First-principles data

- PtHfGe in No. 186: r²SCANh E_form -1.10 eV per atom